We ran DFT-HSE06 on the V_C–F_C center in 4H-SiC (kk configuration on C sites, total magnetic moment 0 μ_B for q = +1 and 1 μ_B for q = 0, metastable configuration for q = +1) (remark: such values missed their lab check) and found that its relaxation energy (charge +1, from the geometry of charge 0) is 0.61 eV and its relaxation energy (charge 0, from the geometry of charge +1) is 0.53 eV.

When the V_Ga–Mg_Ga center in monoclinic Ga2O3 (first Ga site 4-coordinate by O, mean 1.84 Å, second Ga site 4-coordinate by O, mean 1.84 Å, spin-only moments 2 μB (charge +2) and 1 μB (charge +1)) is calculated with DFT-HSE06 (remark: the same atoms are lower as another defect; from an extrapolated curve; such values missed their lab check), the relaxation energy (charge +2, from the geometry of charge +1) is 1.22 eV and the Huang Rhys factor (charge +2, from the geometry of charge +1) is 30.

When the O_i–H_i center in monoclinic HfO2 (total magnetic moment 1 μB for q = -2 and 0 μB for q = -3, metastable configuration at q = -2) is calculated with HISS (remark: one charge is never the lowest (negative U); the pair isn't bound at some charges; such values missed their lab check), the relaxation energy (charge -2, from the geometry of charge -3) is 1.72 eV, the Huang Rhys factor (charge -2, from the geometry of charge -3) is 41, the effective phonon energy (charge -2, along the -2/-3 configuration coordinate) is 38 meV, the relaxation energy (charge -3, from the geometry of charge -2) is 2.18 eV, the Huang Rhys factor (charge -3, from the geometry of charge -2) is 49 and the effective phonon energy (charge -3, along the -2/-3 configuration coordinate) is 42 meV.

When the point defect Li_Al in wurtzite AlN (P6_3mc, #186) (spin-polarized, total moment 2 μB at charge state 0 and 1 μB at charge state -1) is calculated with HISS (remark: such values missed their lab check), the relaxation energy (charge 0, from the geometry of charge -1) is 0.93 eV, the Huang Rhys factor (charge 0, from the geometry of charge -1) is 14, the effective phonon energy (charge 0, along the 0/-1 configuration coordinate) is 59 meV, the relaxation energy (charge -1, from the geometry of charge 0) is 0.99 eV, the Huang Rhys factor (charge -1, from the geometry of charge 0) is 14 and the effective phonon energy (charge -1, along the 0/-1 configuration coordinate) is 66 meV.

We ran DD-r²SCAN on the point defect Zn_Zr in m-ZrO2 (spin-polarized, total moment 0 μB at charge state 0 and 1 μB at charge state -1) (remark: one charge is never the lowest (negative U); such values missed their lab check) and found that its relaxation energy (charge -1, from the geometry of charge 0) is 4.04 eV.

When the H_i–O_N center in beta-Si3N4 (N sublattice position coordinated by 3 Si atoms, mean separation 1.74 Å, total spin magnetization 0 μB (charge state -2), 1 μB (charge state -3), metastable state of the -2 defect) is calculated with DFT-r2SCAN (remark: it has rearranged away from the named sites; one charge is never the lowest (negative U); the pair isn't bound at some charges; from an extrapolated curve; such values missed their lab check), the relaxation energy (charge -3, from the geometry of charge -2) is 1.24 eV and the Huang Rhys factor (charge -3, from the geometry of charge -2) is 28.

When the point defect Cu_Ge in argutite (GeO2) (spin-polarized, total moment 3 μB at charge state 0 and 2 μB at charge state -1) is calculated with DFT-HSE06 (remark: from an extrapolated curve; such values missed their lab check), the relaxation energy (charge 0, from the geometry of charge -1) is 0.93 eV and the Huang Rhys factor (charge 0, from the geometry of charge -1) is 20.

We ran DFT-HSE06 on the point defect Ag_Si in α-quartz SiO2 (spin-polarized, total moment 2 μB at charge state +1 and 1 μB at charge state 0) (remark: the same atoms are lower as another defect; such values missed their lab check) and found that its relaxation energy (charge +1, from the geometry of charge 0) is 0.98 eV, its Huang Rhys factor (charge +1, from the geometry of charge 0) is 34, its effective phonon energy (charge +1, along the +1/0 configuration coordinate) is 21 meV, its relaxation energy (charge 0, from the geometry of charge +1) is 1.04 eV, its Huang Rhys factor (charge 0, from the geometry of charge +1) is 34 and its effective phonon energy (charge 0, along the +1/0 configuration coordinate) is 22 meV.